{"compound": "GeSn2N4", "space_group": "Pm", "method": "LAK", "theoretical smallest valence-to-conduction band gap at the same k-point [eV]": 1.114}
{"compound": "TlGaS2", "space_group": "P-6m2", "method": "HSE06@PBE", "theoretical smallest valence-to-conduction band gap at the same k-point [eV]": 0.904, "lab value": "TlGaS2 (monoclinic, C2/c): smallest direct gap 2.62 eV (single crystal, low temperature, exciton peak plus estimated exciton binding energy, exciton absorption)"}
{"compound": "tetragonal O3PbTi", "system": "at 4 GPa", "method": "HSE06", "theoretical smallest valence-to-conduction band gap at the same k-point [eV]": 3.536}
{"compound": "ordered ZnS0.75Se0.25", "space_group": "Pm, No. 6", "method": "PBE0", "theoretical smallest valence-to-conduction band gap at the same k-point [eV]": 3.523}